We ran a mean-field microkinetic model on r2SCAN+rVV10//rev-vdW-DF2 (worse than guessing on published processes) on MoF₆/SiH₄ thermal ALD of MoSi₂ on Mo/Si-terminated tetragonal MoSi₂(110) (doses: 10 Pa for 2 s then 100 Pa for 10 s, with 5 s purges) (remark: this model missed its lab check; some by-products' volatility is assumed; saturation is unsure, as dense layers rebuild the surface; self-limited growth; the amount may depend on the film's assumed reach) and found that its net Mo growth per cycle (300 °C) is 0.60 atoms/nm², its net Si growth per cycle (300 °C) is 1.2 atoms/nm², its net Mo growth per cycle (400 °C) is 2.5 atoms/nm² and its net Si growth per cycle (400 °C) is 5.0 atoms/nm².